Calculated properties

- Ag2TeCl6 (space group R-3), R-3 order with 33% unlike pairs: HSE12s (remark: doubtful: it includes the strain energy of another functional's geometry) relative energy taking the R-3 atomic ordering with 67% unlike-species pairs as zero 18.44 meV atom⁻¹
- BaAl2TiO6 (space group R3), R3 order with 33% unlike pairs: MACE-MPA-0 (machine-learned potential) relative energy taking the R-3 atomic ordering with 67% unlike-species pairs as zero 42.56 meV atom⁻¹